1. Gd8CrTe13Cl (space group Cmc21): r2SCAN+rVV10 tellurium 5s band centre (filled states only, Fermi level at zero) -11.10 eV, number of electrons in occupied 5p states per Te atom 4.5, tellurium 5p band centre (filled states only, Fermi level at zero) -2.68 eV, number of electrons in occupied 3p states per Cl atom 5.4, chlorine 3p band centre (filled states only, Fermi level at zero) -5.41 eV